Task: estimate the DFT-PBEsol result for Zn4Ga6AlIn5 in #12 (remark: doubtful: the cell and its end members may not have kept one structure).
Answer: mixing energy relative to Zn2Ga3Al3 and Zn2Ga3In3 in the Immm structure 20.41 meV per atom

Q: What does DFT-r2SCAN give for CuAgO2 in #98?
A: The formation energy is -0.43 eV per atom.